Computed values

HSE06-D3(BJ)//r2SCAN+rVV10 run on slab of Si(110) whose top-layer atoms are each capped with one H, etch step Br2(g) → Br (on a further Si) + Br (on the site's own Si), with the surface's Si-Si parted, and Si-H formed (the first reaction of Br2 near the Si-H end group's bond of (*Si)(*SiH)2SiH), 1.25 nm² cell (remark: not checked against measurements) finished: ΔE_ads prior to reaction (< 0 when bound) = -0.30 eV, E_rxn (product minus isolated reactants) = -0.50 eV
HSE06-D3(BJ)//r2SCAN+rVV10 with a ωB97M-V cluster correction run on Ge(111), with one H on each top Ge atom, etch step (*Ge)GeH2Cl + H(g) → *Ge• + GeH3Cl(g) (H• breaking the last Ge-Ge back bond), 1.25 nm² cell (remark: not checked against measurements) finished: ΔE_ads before reaction (negative if bound) = 0.04 eV, ΔE_rxn (separated reactants → separated products) = -0.86 eV, energy of the adsorbed product state with respect to the separated reactants = -1.22 eV, ΔE_des of the gaseous product = 0.36 eV
RPBE//r2SCAN+rVV10 run on hydroxylated α-Al2O3(0001) with 15.3 bridging OH/nm², reaction Cr(CO)6 → Cr(CO)5* + CO (neutral ligand's displacement), 1.37 nm² cell (remark: not checked against measurements) finished: adsorption energy of the reactant before it reacts (negative values mean binding) = 0.16 eV, ΔE_rxn from the separated reactants to the separated products = 1.69 eV, pre-desorption reaction energy, from separated reactants to adsorbed products = 1.79 eV, energy of desorption of the gaseous product = -0.10 eV
rev-vdW-DF2//r2SCAN+rVV10 run on bare InAs(110), etch step COF2(g) → COF (on 1 As) + F (on 1 In) (COF2 breaking its C-F bond), 1.57 nm² cell (remark: not checked against measurements) finished: ΔE_ads before reaction (negative if bound) = -0.34 eV, energy change from the separated reactants to the product = -0.93 eV
rev-vdW-DF2//r2SCAN+rVV10 run on (100) surface of LiF, ligand transfer F* + In(CH3)3 → CH3* + InF(CH3)2, which hands CH3 to a top Li atom (originally bonded to 5 F), 1.18 nm² cell (remark: not checked against measurements) finished: ΔE_ads before reaction (negative if bound) = -0.56 eV
HSE06-D3(BJ)//r2SCAN+rVV10 run on α-cristobalite SiO2(101) with 4.9 single silanols per nm², reaction O-SiH2(NHtBu)* + O3 → O-SiH(NHtBu)(OOOH)* (oxidant's insertion; following O-H* + SiH2(NHtBu)2 → O-SiH2(NHtBu)* + tBuNH2; the grafted Si is bonded to one O of the surface), 1.63 nm² cell (remark: not checked against measurements) finished: adsorption energy of the reactant before it reacts (negative values mean binding) = -0.21 eV, energy change on going from the separated reactants to the product = -3.74 eV, energy change from the separated reactants to the product, at the best site located = -3.93 eV
rev-vdW-DF2//r2SCAN+rVV10 run on bare Au(111), reaction H2O → OH* + H* (dissociative adsorption), 1.16 nm² cell (remark: not checked against measurements) finished: adsorption energy of the reactant before it reacts (negative values mean binding) = -0.22 eV, energy change on going from the separated reactants to the product = 1.43 eV, energy change from the separated reactants to the product, at the best site located = 1.27 eV
rev-vdW-DF2//r2SCAN+rVV10 run on bare wurtzite ZnO(10-10), reaction AlCl3 → AlCl2* + Cl* (dissociative adsorption), 1.34 nm² cell (remark: not checked against measurements) finished: ΔE_ads of the pre-reaction complex (negative when bound) = -3.37 eV, relative energy of the product (non-interacting reactants taken as zero) = -3.32 eV, energy of reaction from the separated reactants to the product, minimized over the sites tried = -3.52 eV
r2SCAN+rVV10 run on 5-fold site on the ScF3(100) surface, ligand transfer F* + Ga(CH3)3 → CH3* + GaF(CH3)2, which hands CH3 to a top Sc atom (originally bonded to 5 F), 1.62 nm² cell (remark: not checked against measurements) finished: ΔE_ads before reaction (negative if bound) = -1.44 eV, ΔE_rxn (separated reactants → separated products) = 1.41 eV, energy of the adsorbed product state with respect to the separated reactants = -0.43 eV, ΔE_des of the gaseous product = 1.85 eV
HSE06-D3(BJ)//r2SCAN+rVV10 run on clean monoclinic HfO2 (-111) surface, reaction InMe3 → InMe2* + Me* (dissociative adsorption), 1.31 nm² cell (remark: not checked against measurements) finished: ΔE_ads of the pre-reaction complex (negative when bound) = -1.65 eV, relative energy of the product (non-interacting reactants taken as zero) = -1.52 eV
r2SCAN+rVV10 run on diamond(100)-(2×1):H, one H on each dimer atom, etch step (*C)2CH2 + H(g) → (*C)CH3 + *C• (H• breaking the C-C back bond; once the site has reacted with 1 H2), 1.01 nm² cell (remark: not checked against measurements) finished: ΔE_ads before reaction (negative if bound) = -0.09 eV, energy change from the separated reactants to the product = -0.14 eV
HSE06-D3(BJ)//r2SCAN+rVV10 run on fluorinated monoclinic ZrO2(-111), with 18.0 F per nm², etch step *ZrF4 + HCl(g) → *ZrF4-Cl + H (on 1 O), where Cl is shared with Zr (HCl splitting its H-Cl bond), at a site with one Zr that starts bonded to O at 1.97, O at 1.99, O at 2.24, F at 2.02, F at 2.07, F at 2.16 and F at 2.36 Å, 1.33 nm² cell (remark: not checked against measurements; the surface is metastable, as it has a lower form) finished: ΔE_ads prior to reaction (< 0 when bound) = -0.45 eV
r2SCAN+rVV10 run on (2×1)-reconstructed Si0.5Ge0.5(100) surface with each dimer atom terminated by one hydrogen atom, etch step (*Ge)2(*SiH)Ge• + CH3Cl(g) → (*Ge)2(*SiH)GeCl + CH3(g) (the dangling bond taking Cl from CH3Cl), 1.22 nm² cell (remark: not checked against measurements; one random arrangement of the alloy) finished: ΔE_ads prior to reaction (< 0 when bound) = -0.25 eV, ΔE (separated reactants → separated products) = -0.15 eV, energy change on forming the adsorbed products from the separated reactants = -0.20 eV, desorption energy E_des of the volatile product = 0.05 eV
HSE06-D3(BJ)//r2SCAN+rVV10 run on pristine rutile SnO2(110), ligand transfer O* + TiF4 → O-TiF3* + F*, which hands F to a top Sn atom (originally bonded to 5 O), 1.29 nm² cell (remark: not checked against measurements; sensitive to the slab's thickness) finished: ΔE_ads before reaction (negative if bound) = -2.20 eV, energy change from the separated reactants to the product = -2.13 eV
RPBE//r2SCAN+rVV10 run on bare (010) surface of α-MoO3, ligand transfer O* + WOF4 → O-WOF3* + F*, which hands F to a top Mo atom (originally bonded to 6 O), 1.29 nm² cell (remark: not checked against measurements; the slab may be too thin) finished: ΔE_ads before reaction (negative if bound) = 0.22 eV, energy change from the separated reactants to the product = 1.63 eV, product energy relative to the isolated reactants, at the most favourable site found = 1.37 eV
rev-vdW-DF2//r2SCAN+rVV10 run on clean AlSb(110), reaction SiH4(g) → SiH3* + H* (dissociative adsorption; SiH3 goes to the Sb atom and H to the Al atom) at two bonded surface atoms (bare Al and bare Sb), 1.61 nm² cell (remark: not checked against measurements) finished: adsorption energy of the reactant before it reacts (negative values mean binding) = -0.34 eV, energy change on going from the separated reactants to the product = -0.51 eV